Computed values

Calculations on H2 adsorbed on Cl-precovered Rh(211) with 5.6 Cl atoms per nm² (simulation cell of 1.07 nm² in the surface plane) with rev-vdW-DF2 yield a shortest H-Rh distance (adsorbate H, surface Rh) of 1.72 angstrom and an adsorbate H–H bond length of 0.89 angstrom.